Calculated properties

* sapphire (Al$_2$O$_3$), oxygen–hafnium defect pair (O$_\text{i}$–Hf$_\text{Al}$), charge 0, spin 1/2, about C1 symmetry, nucleus: Al with 6 O at 1.83 to 2.03 Å, 1.91 Å from the atom with the most spin: DD-PBE0 on HSE06 geometries (remark: this charge is never the stable one) ²⁷Al C$_Q$ 4.87 MHz, spin-up minus spin-down electron count in the atom's Voronoi cell -0.004 electrons
* wurtzite AlN (P63mc), Pd on Al's site, charge +2, spin 1/2, about Cs symmetry, nucleus: Al with 4 N at 1.86 to 1.95 Å, 3.21 Å from the atom with the most spin, mean of 2 alike: HSE06 ²⁷Al C$_Q$ 7.11 MHz, electric field gradient asymmetry parameter 0.32, spin-up minus spin-down electron count in the atom's Voronoi cell 0.004 electrons, s-orbital spin population in the atom's PAW sphere 0.001 electrons, p contribution to the site's PAW-sphere spin magnetisation 0.002 electrons, integrated d spin density inside the atomic PAW sphere 0.001 electrons